When monoclinic ordered Ge0.5Si2.5N4 (Pm) (-1.5% uniaxial strain along [001]) is calculated with GFN1-xTB (tight binding), the average volume per atom is 11.5 Å^3/atom.
When trigonal ordered Cd0.5Hg0.5S (P3m1) is calculated with LDA (remark: without LO-TO splitting), the highest Γ-point phonon frequency is 320 cm^-1.